Simulation summary

crystal	symmetry	system	functional	remark	result
CrTe2	Pa-3	-	DFT (r2SCAN)	doubtful	spin polarization P close to the Fermi level 6.17 %
In4GaP2Sb3	R3m	+2.4% biaxial (0001) strain at constant perpendicular cell length	DFT (r2SCAN)	without LO-TO splitting	top zone-centre optical mode 298 cm⁻¹
Na3BiSe4	Cmmm	-	DFT (PBEsol)	-	V/N 25 A^3/atom
RuCuGa2	P4/mmm	on the lattice of RuIrGa2	hybrid DFT (HSE06)	-	theoretical bandgap 0.0 eV